First-principles data

T-phase (P4mm) PbZr₀.₅Ti₀.₅O₃ (001) layer between two grounded V (001) contacts, 17 cation planes thick, ending in PbO, ordered alloy, bcc V strained to fit the film, single domain; spin-polarized r²SCAN+rVV10 on geometries relaxed without spin (remark: the same calculation in HSE06 missed its lab check; the electrode is strained by up to 5.3%; an interface reacted); electron barrier height for polarization directed away from the interface 0.92 eV; electron injection barrier at the electrode to which the polarization points 0.52 eV; p-type Schottky barrier with polarisation pointing away from the interface 1.89 eV; depth of the valence-band maximum below the electrode Fermi level (P toward the interface) 2.29 eV
hydroxyl-covered anatase TiO₂(001) with a terminal OH density of 4.7 × 10¹⁴ cm⁻², O atom (bonded to Mo, and to Ti of the surface) of intact adsorbed MoO2Cl2, adsorption density 0.78 nm⁻²; r²SCAN ΔSCF on r²SCAN+rVV10 geometries (remark: its lab check passed, but had no case like this; the real surface's full reconstruction is left out); O 1s core-level binding energy (CLBE, from the surface's pre-adsorption vacuum level, aligned to one measured peak) 536.85 eV; ΔBE(O 1s) vs. the substrate peak 1.20 eV; O 1s CLS in the initial-state approximation, relative to the substrate peak 0.95 eV; final-state term of ΔE_B(O 1s) relative to the substrate peak 0.25 eV
reaction 2 AlH3(N(CH3)3)(g) + NiCp(NO)(g) → NiAl(s) + AlCp(g) + 2 N(CH3)3(g) + 1/2 H2(g) + NH3(g) + H2O(g); CCSD(T) with measured sublimation enthalpies and rev-vdW-DF2's formation energy of the solid; ΔH_rxn(298 K) -3.47 eV
interstitial O near the interface of Al2O3 on cation-terminated In0.5Ga0.5As(001), 0.7 Å into the In0.5Ga0.5As from interface 2, the lower cation-terminated (001) face of In0.5Ga0.5As against Al2O3, bonded to 1 As + 1 In at charge +2, bonded to 1 Al + 1 Ga + 1 In at charge -2, Fermi level at the VBM of In0.5Ga0.5As, against O2 molecules; HSE06 (remark: one site in one model; not checked against measurements); defect formation energy E_f for q = +2 -0.22 eV; defect formation energy E_f for q = +1 -0.75 eV; defect formation energy E_f for q = 0 -1.20 eV
1L-HfS₂ on polar 1L-CuBiP₂S₆, cells: √3×√3 on 1×1, rotation: 30°, strained to fit: polar layer, its dipole: toward HfS₂, its contact side: with Cu; optB86b-vdW (remark: not checked against measurements; this method probably binds layers somewhat too strongly); interlayer binding energy E_b 21.62 meV/Å²
gallium(III) antimonide, gold interstitial defect, using elemental reference phases for the atomic chemical potentials; r²SCAN+rVV10 with HSE06 band edges (remark: an unsure finite-size correction; a lower state may be missing; not checked against measurements); defect formation energy E^f for a mid-gap Fermi level 1.77 eV; stable charge state q at midgap E_F 1 e
the reaction HCOOH* → HCOO* + H* on Rh(211) precovered with 2.8 CH2CHCH2 per nm², 1.07 nm² cell; harmonic transition-state theory on optB88-vdW//rev-vdW-DF2 (remark: the same calculation in rev-vdW-DF2 missed its lab check on clean surfaces' barriers); log10(k_1/s⁻¹), forward step, T = 200 °C 11.9; log10(k_1/s⁻¹), forward step, T = 300 °C 12.1; log10(k_1/s⁻¹), forward step, T = 400 °C 12.3; log10 of the backward rate constant in site⁻¹ s⁻¹ at 300 °C and unit coverages 5.1
an O vacancy in amorphous In-Ga-Zn oxide (In:Ga:Zn = 3:2:1), 174-atom sample no. 2; DD-PBE0 + transition-state theory with r²SCAN prefactors (remark: a learned potential made the glass; not checked against measurements; corrected for the glass's own relaxation); log10 of the diffusion pre-exponential factor D_0 in cm²/s, charge state +2, 100 to 400 °C -0.7
amorphous InGaZnO4 with 6.9 OH per nm², band of the Ga-O stretch of OH bonded to Ga (one mode per cell) at the reacting site after the step O-SiH2(NHtBu)* + H2O → O-SiH2(OH)* + tBuNH2 (earlier: SiH2(NHtBu)2 binds at O-H and loses NHtBu as tBuNH2), 1.2 nm² cell; PBEsol (remark: not checked against measurements; one small patch, and a learned potential made the glass; the product may have lower forms); I_IR per cell (E ⊥ surface) 6.4 km/mol
Si-terminated PtSi(011) (axes b < a < c) with 10.1 F per nm² preadsorbed plus adsorbed atomic H, periodic surface cell of 1.58 square nanometres; rev-vdW-DF2 (remark: the surface itself rearranges; the layer rearranges into a lower form than its reference; the layer has a lower arrangement that the search missed; may include a further rebuilding of the surface); minimum adsorbate–surface H–Pt distance 1.59 Å
gallium mononitride, hydrogen-indium pair (Hᵢ–In_Ga), charge +1, atom: In with 4 N at 2.08 to 2.23 Å, part of the defect; r²SCAN ΔSCF (remark: such values missed their lab check, which had only other elements); In 3d XPS chemical shift vs. In on the Ga site (q = 0) 1.03 eV; In 3d BE shift due to initial-state effects, relative to the In-on-Ga defect at q = 0 0.98 eV; final-state component of the In 3d CLS (vs. In_Ga with q = 0) 0.05 eV
loss of one Br atom from adsorbed MoO₂Br₂ to the Mo(110) surface, leaving MoO₂Br* and Br*, at a boron precoverage of 23.2 atoms per nm², periodic surface cell of 1.12 square nanometres; RPBE//rev-vdW-DF2 (remark: the saddle has no imaginary mode on a rigid slab); apparent activation energy relative to the gas-phase reactant -0.35 eV; ΔE_a,app (covered − clean), with gas-phase reference states 2.72 eV
the gas-phase dissociative ionization e⁻ + SeMe(NHtBu) → Se(NHtBu)⁺ + CH3 + 2 e⁻; r²SCAN-D4//ωB97X-D3(BJ) (remark: not checked against measurements); thermodynamic threshold energy at 0 K 9.79 eV
amorphous ternary oxide containing indium and gallium in a mole ratio of 2 to 1, Ga atom (bonded to 5 O; 2.72 Å from the defect) at interstitial H (charge +1; as a hydroxyl; nearest metals In at 2.4 Å, In at 2.4 Å, In at 2.7 Å, Ga at 2.7 Å and Ga at 2.9 Å); LAK on r²SCAN geometries (remark: such values missed their lab check; a learned potential made the glass); quadrupole interaction constant C_Q of the ⁷¹Ga nucleus 8.5 MHz
bare cubic TaN(100), distorted, reacted SiMe3(OMe) (split into C3H9Si (on N) and CH3O (on Ta)), coverage 0.65 per nm²; r²SCAN on r²SCAN+rVV10 geometries (remark: the thin slab distorts; the surface is metastable, as it has a lower form; other products may be lower); work function after adsorption 2.94 eV
GaAl₃P₄ (gallium aluminum phosphide) [P4̄3m, no. 215], chlorine interstitial defect, ordered phase of the alloy; DD-RSH-CAM (remark: a lower state may be missing; this method missed its lab check); most positive thermodynamically stable charge state 1 e; minimum stable charge state -1 e
4H-SiC(0001̄):H (one H per top C atom) following adsorption of 12.2 O per square nanometre, in-plane supercell area: 0.98 nm2; rev-vdW-DF2//r²SCAN+rVV10 (remark: a rebuilt layer, which a real surface needn't reach; on the hexagonally stacked one of this polytype's two terraces; r2SCAN+rVV10 missed its lab check on level shifts); change in the vacuum level from the unmodified surface, with potentials aligned deep in the slab 0.21 eV
amorphous multicomponent oxide with In, Ga and Zn cations in a mole ratio of 10:1:1, In atom (bonded to 5 O; 2.55 Å from the defect) (the lower in shift of 2 such) at interstitial H (charge +1; as a hydroxyl; nearest metals In at 2.5 Å, In at 2.6 Å, In at 2.6 Å, In at 2.7 Å and In at 3.2 Å); r2SCAN (remark: not checked against measurements; a learned potential made the glass; without the cell's charged background, about 0.2 eV higher per unit of positive charge; with the core hole its sign may differ); initial-state In 1s core-level shift (CLS) from the mean In binding energy in the defect-free film 0.31 eV; ΔE_B(In 1s, initial state) with respect to the same site in the defect-free cell 0.23 eV
Sc-doped polar orthorhombic HfO₂ (Pca2₁) with Sc on 12.5% of cation sites and charge-compensating vacancies on 3.12% of O sites, (111) epitaxial film, biaxial strain of -2%, alloy modelled by one Hf₂₈Sc₄O₆₂ SQS, spatially uniform switching where the spacer layers turn polar and the polar layers turn into spacers; r²SCAN+rVV10 (remark: not checked against measurements); polarization switching barrier 76.5 meV per formula unit; energy difference between the reversed and initial states at fixed dopant positions 44.9 meV per formula unit; P_sp (half the switching charge along c) 50.9 μC/cm²; P_s along the film normal 30.4 μC/cm²
α-cristobalite SiO₂(101) slab with single (Q3) silanols at a coverage of 4.9 nm⁻², surface O atom (bonded to H and Si, and to V of the adsorbate; level with the adsorbate-free surface's top heavy atom) beside the adsorbed product of the step O-VO(OiPr)2* + H → O-VO(OiPr)* + iPrOH (earlier: VO(OiPr)3 binds at O-H and loses OiPr as iPrOH), adsorption density 0.61 nm⁻²; r²SCAN ΔSCF on r²SCAN+rVV10 geometries (remark: its lab check passed, but had no case like this; the product may have lower forms); O 1s core-level binding energy (CLBE, from the surface's pre-adsorption vacuum level, aligned to one measured peak) 539.72 eV; ΔBE(O 1s) vs. the substrate peak 1.75 eV; O 1s CLS in the initial-state approximation, relative to the substrate peak 1.56 eV; final-state term of ΔE_B(O 1s) relative to the substrate peak 0.19 eV
rhombohedral barium metatitanate [R3m, no. 160], titanium-site molybdenum; DD-RSH-CAM; zero-phonon line for hole capture in charge state +1 2.93 eV; Franck–Condon shift for hole capture at charge +1 1.20 eV; mean phonon energy E_ph for capture of a hole by the +1 charge state 80 meV; lower limit on the Huang–Rhys factor for hole capture by a center of charge +1 15.0; classical activation barrier to radiationless hole capture at a centre of charge +1 0.62 eV; photoluminescence peak energy for radiative recombination of a valence-band hole with the defect in charge state +1 1.73 eV
bare tetragonal SrTiO3(001), TiO2-ended, ordered monolayer of the phosphonic acid C12H27O3P (R-PO(OH)2 → RPO3H* + H*, R = dodecyl, H* on a surface anion), 3.3 molecules per square nanometre, with 1 in the computational cell; r²SCAN+rVV10 on rev-vdW-DF2 geometries (remark: this kind of calculation missed its lab check; such changes were mostly too negative); work function change upon coating (vacuum level shift, no band bending) -0.83 eV
layered hexagonal (held flat) AlN with Mg on 8.33% of the cation sites and Si on 8.33% of the cation sites, clamped to the wurtzite phase's (0001) plane at -1% biaxial strain, one quasi-random Al40Mg4Si4N48 cell; r²SCAN+rVV10; effective coordination number of N 3.4; average first-shell bond length of N 1.798 Å
a shorted capacitor of polar (Pca21) ZrO2 (001) between Mo(110) electrodes, 8 cation planes thick, bcc Mo strained to fit the film, abrupt single-domain model, polarization counted from cubic fluorite, polarized from bottom to top, with one O moved from the film's outermost layer into the electrode at the top interface, one per 80 Å², neutral cell; r²SCAN+rVV10 (remark: not checked against measurements); nearest Zr-to-vacancy distance (relaxed) 2.27 Å; nearest O-to-vacancy distance (relaxed) 2.36 Å; nearest Mo-to-vacancy distance (relaxed) 1.96 Å; post-relaxation distance between the moved O and the closest Mo 2.01 Å
amorphous ternary oxide containing indium and zinc in a mole ratio of 1 to 5, O atom (bonded to 1 In and 3 Zn; 3.13 Å from the defect) at an O vacancy (charge 0; the missing O was bonded to 1 In and 3 Zn; nearest metals Zn at 1.5 Å, Zn at 2.0 Å, Zn at 2.4 Å, In at 2.5 Å and Zn at 3.1 Å); HSE06 on r²SCAN geometries (remark: such values missed their lab check; a learned potential made the glass); ¹⁷O quadrupole coupling C_Q (eQV_zz/h) 2.09 MHz
β-gallium sesquioxide [C2/m, no. 12], oxygen-site selenium, O site in a shell of 4 Ga, mean radius 2.01 Å, charge states +6 and +5 with net moments of 0 μB and 1 μB respectively; r2SCAN (remark: it has rearranged away from the named sites; one charge is never the lowest (negative U); an unsure charge correction; from an extrapolated curve; such barriers missed their lab check, and real ones can be far lower); classical electron trapping barrier from configuration-coordinate potential energy curves, defect charge +6 before capture 0.14 eV; Marcus barrier for electron capture in charge state +6 0.09 eV
rutile SnO2 [P42/mnm], Ta on Sn's site next to Zn on Sn's site, charge 0, spin 1/2, about Cs symmetry, nucleus: Sn with 6 O at 2.03 to 2.09 Å, 4.82 Å from the atom with the most spin, mean of 2 alike; HSE06 (remark: the isotropic part lacks core polarization); ¹¹⁹Sn isotropic hyperfine parameter 13.0 MHz; ¹¹⁹Sn dipolar hyperfine coupling T (A∥ = a_iso + 2T) -0.85 MHz
amorphous In-Ga oxide (In:Ga = 3:1), In atom (bonded to 6 O at 2.04 to 2.33 Å), defect-free, quenched sample 6; r2SCAN (remark: such values missed their lab check, which had only other elements; a learned potential made the glass; the sign means little, as η is near 1); C_Q(¹¹⁵In) 240 MHz; η_Q 0.96
monoclinic ZrO2 [P21/c], Al on Zr's site next to Ta on Zr's site, charge -1, spin 1/2, about C1 symmetry, nucleus: Ta with 7 O at 2.02 to 2.23 Å, part of the defect and with the most spin; DD-PBE0 on HSE06 geometries; atomic spin population (Voronoi partitioning) 0.582 electrons
gas-phase protolysis PtH2(MeCp)(CH3) + H2 → PtH3(MeCp) + CH4; CCSD(T)//ωB97X-D3(BJ) (remark: the same calculation in ωB97M-V missed its lab check on transition metals' reaction enthalpies); H(products) − H(reactants) at 298 K -77.5 kJ mol⁻¹
amorphous multicomponent oxide with In, Ga and Zn cations in a mole ratio of 1:2:1, In atom (bonded to 5 O; 3.29 Å from the defect) at an O vacancy holding one H (charge +1; as H on metal; the missing O was bonded to 1 In and 2 Ga; nearest metals Ga at 1.8 Å, Ga at 2.2 Å, In at 3.3 Å, In at 3.4 Å and Ga at 3.5 Å); r2SCAN (remark: such values missed their lab check, which had only other elements; a learned potential made the glass); C_Q(¹¹⁵In) 292 MHz; η_Q 0.43
copper [Fm3̄m, no. 225], random substitution of copper by arsenic, 2.9 defects per 100 lattice sites; PBEsol; typical d_NN(As–As) 3.99 Å; typical interatomic distance from arsenic to the closest copper atom 2.52 Å; typical d_NN(Cu–Cu) 2.50 Å